DFT results

compound  space group  functional  DOS at the Fermi level [per eV per atom]
CrPd6Au2  P42/mnm  r2SCAN  1.08
Ba₂CuGa₇  #115  r2SCAN  0.27
Ba₃Ir₂Si₄  #12  r2SCAN  0.71
Rb₂Pd₂NpSe₄  #12  r2SCAN+rVV10  0.41
La₃Rh₂In₄  #174  r2SCAN  0.57
YbZn₂As₂  #164  r2SCAN  0.14
Sr₆PS₄  #63  r2SCAN+rVV10  0.026
Zr₄AuGe  #124  r2SCAN  0.93